Calculated properties

otherwise hydrogen-terminated Si(110) surface, reaction SiH3CH3(g) → SiH3* + CH3* (dissociative adsorption) at two bonded surface atoms (bare Si and bare Si), 1.25 nm² slab cell by transition-state theory on HSE06-D3(BJ)//r2SCAN+rVV10 (remark: r2SCAN+rVV10 missed its lab check on barriers) → log10(rate/s⁻¹) per free site from the gas at 1 Torr, 400 °C -4.0, log10(rate/s⁻¹) per free site from the gas at 1 Torr, 600 °C -2.7, log10(rate/s⁻¹) per free site from the gas at 1 Torr, 800 °C -1.9, log10(rate/s⁻¹) per free site from the gas at 1 Torr, 1000 °C -1.2, log10 of the rate constant in s⁻¹ from the adsorbed state at 400 °C 2.8, log10 of the rate constant in s⁻¹ from the adsorbed state at 600 °C 4.9
(101) face of α-cristobalite (SiO₂) bearing 4.9 single silanols (≡Si–OH) per square nanometre, reaction O-H* + SiHCl3 → O-SiCl3* + H2 (first ligand exchange), periodic cell with a 1.63 nm² cross section by transition-state theory on rev-vdW-DF2//r2SCAN+rVV10 (remark: r2SCAN+rVV10 missed its lab check on barriers) → log10(r/s⁻¹) per free site from the gas at 1 Torr and 100 °C -13.0, log10(r/s⁻¹) per free site from the gas at 1 Torr and 200 °C -10.1, log10(r/s⁻¹) per free site from the gas at 1 Torr and 300 °C -8.2, log10(r/s⁻¹) per free site from the gas at 1 Torr and 400 °C -6.8, log10 of the rate constant (s⁻¹) for reaction from the adsorbed state at 100 °C -6.5, log10 of the rate constant (s⁻¹) for reaction from the adsorbed state at 200 °C -2.6